{"compound": "Cs₂TlPdF₆", "space_group": "Fm3̄m", "method": "r²SCAN", "volume [Å³/atom]": 19.7}
{"compound": "Ag₄SiS₄", "space_group": "C2", "method": "r²SCAN", "volume [Å³/atom]": 20.6}
{"compound": "Ti4Fe2In5", "space_group": "P2/m", "method": "r²SCAN", "volume [Å³/atom]": 18.3}
{"compound": "Sc₂O(TeO₃)₂", "space_group": "C2/c", "method": "r²SCAN", "volume [Å³/atom]": 15.2}